Computed values

| Formula | Space group | Theory | Result | observed |
|---|---|---|---|---|
| Zr2Ir2SnTe | P-4m2 | r2SCAN | density 10.59 g/cm³; energy above competing phases -96 meV/atom; cohesive energy 6.17 eV/atom | - |
| ScBeAlSiC3 | P63mc | r2SCAN | density 3.31 g/cm³; energy above competing phases 121 meV/atom; cohesive energy 5.91 eV/atom | - |
| tetragonal La2Hf | I4/mmm, No. 139 | r2SCAN+rVV10 | density 8.29 g/cm³; energy above competing phases 199 meV/atom; cohesive energy 4.85 eV/atom; states at Fermi level 1.20 per eV per atom | - |
| monoclinic LiHg30CmSe8S24 | Cm, No. 8 | r2SCAN+rVV10 | density 7.58 g/cm³; energy above competing phases 58 meV/atom; cohesive energy 2.23 eV/atom | - |
| monoclinic U2Mo2C3 | C2/m, No. 12 | r2SCAN | density 11.61 g/cm³; energy above competing phases 34 meV/atom; cohesive energy 6.72 eV/atom; states at Fermi level 0.83 per eV per atom | - |
| BiMo2O7F | P-1 | r2SCAN+rVV10 | density 5.94 g/cm³; energy above competing phases 31 meV/atom; cohesive energy 5.27 eV/atom | - |
| tetragonal RaSc2Os | P4/nmm, No. 129 | r2SCAN | density 6.23 g/cm³; cohesive energy 4.71 eV/atom | - |
| tetragonal Ba3HfSn2O9 | P4/mmm, No. 123 | r2SCAN | density 7.54 g/cm³; energy above competing phases 10 meV/atom; cohesive energy 5.84 eV/atom | - |
| cubic B7AsO12 | P213, No. 198 | r2SCAN | density 1.79 g/cm³; energy above competing phases 35 meV/atom; cohesive energy 6.36 eV/atom | - |
| cubic CeTe3O8 | Ia-3, No. 206 | r2SCAN | density 5.33 g/cm³; energy above competing phases 27 meV/atom; cohesive energy 4.49 eV/atom | - |
| GeOsSe | Pmn21 | r2SCAN+rVV10 | density 10.95 g/cm³; energy above competing phases 5 meV/atom | - |
| orthorhombic ordered BeSn0.5Si0.5Sb0.5As1.5 | P2221, No. 17 | r2SCAN+rVV10 | density 4.87 g/cm³; energy above competing phases 56 meV/atom; cohesive energy 3.67 eV/atom | - |
| rhombohedral La2NI2 | R-3m, No. 166 | r2SCAN+rVV10 | density 6.12 g/cm³; energy above competing phases 156 meV/atom; cohesive energy 4.83 eV/atom; states at Fermi level 0.41 per eV per atom | - |
| monoclinic GaAl5O9 | Cc, No. 9 | r2SCAN | density 4.44 g/cm³; energy above competing phases 10 meV/atom; cohesive energy 6.19 eV/atom | - |
| monoclinic YBeSiN3 | Cc, No. 9 | r2SCAN | density 4.08 g/cm³; energy above competing phases 84 meV/atom; cohesive energy 5.99 eV/atom | - |
| triclinic SrAg24Ni7F48 | P-1, No. 2 | r2SCAN+U | density 6.07 g/cm³; energy above competing phases 26 meV/atom | - |
| trigonal ordered Ba0.2Sr0.8O | P-3m1, No. 164 | r2SCAN | density 5.30 g/cm³; energy above competing phases 8 meV/atom; cohesive energy 5.27 eV/atom | - |
| Li2Cr2O7 | P-1 | r2SCAN+rVV10 | density 2.70 g/cm³; energy above competing phases 17 meV/atom; cohesive energy 4.78 eV/atom | - |
| cubic TlBaPtTaO6 | F-43m, No. 216 | r2SCAN | density 10.30 g/cm³; energy above competing phases 139 meV/atom; cohesive energy 5.48 eV/atom | - |
| rhombohedral ordered Ga0.5Al0.5P | R3m, No. 160 | r2SCAN | density 3.23 g/cm³; energy above competing phases 3 meV/atom; cohesive energy 3.94 eV/atom | - |
| tetragonal Ag2ZnSiSe4 | I-4, No. 82 | r2SCAN+rVV10 | density 5.47 g/cm³; energy above competing phases 11 meV/atom; cohesive energy 3.40 eV/atom | - |
| hexagonal CuMoSBr | P63/m, No. 176 | r2SCAN | density 4.75 g/cm³; energy above competing phases 198 meV/atom; cohesive energy 3.95 eV/atom; states at Fermi level 0.44 per eV per atom | - |
| tetragonal WBO4 | I41/amd, No. 141 | r2SCAN+U | density 8.05 g/cm³; energy above competing phases 27 meV/atom | - |
| orthorhombic ordered Hf0.5Zr0.5O2 | P212121, No. 19 | r2SCAN | density 8.27 g/cm³; energy above competing phases 15 meV/atom; cohesive energy 7.66 eV/atom | - |
| tetragonal Ta2Sb | P4/nmm, No. 129 | r2SCAN+D4 | density 12.65 g/cm³; energy above competing phases 74 meV/atom; states at Fermi level 0.39 per eV per atom | - |
| Cs2KCa2F7 | I4/mmm | r2SCAN+rVV10 | density 3.74 g/cm³; energy above competing phases 36 meV/atom; cohesive energy 4.71 eV/atom | - |
| CaO2 | Pa-3 | r2SCAN | density 3.02 g/cm³; energy above competing phases 67 meV/atom; cohesive energy 4.68 eV/atom | CaO2 (I4/mmm): density = 3.23 g/cm³ |
| Hf2N2Po | P42/nmc | r2SCAN | density 9.96 g/cm³; energy above competing phases 14 meV/atom; cohesive energy 6.42 eV/atom | - |
| Ac2ScGaO6 | R-3 | r2SCAN | density 8.44 g/cm³; energy above competing phases -2 meV/atom; cohesive energy 6.47 eV/atom | - |
| hexagonal Fe3AlTe2 | P63/mmc, No. 194 | r2SCAN | density 6.03 g/cm³; energy above competing phases 141 meV/atom; cohesive energy 3.80 eV/atom; states at Fermi level 0.65 per eV per atom | - |
| tetragonal NiPd2Au2 | I4/mmm, No. 139 | r2SCAN+rVV10 | density 14.80 g/cm³; energy above competing phases 47 meV/atom; cohesive energy 4.33 eV/atom; states at Fermi level 0.53 per eV per atom | - |
| monoclinic Cs15AgPd8I16Cl32 | C2, No. 5 | HSEsol | density 4.30 g/cm³; energy above competing phases 11 meV/atom | - |